rock-salt lead sulphide (001) surface, 8.9 Å film; WC; ionization potential (IP) 4.36 eV [experiment: PbS (Fm-3m): ionisation energy = 5 eV (photoemission threshold)]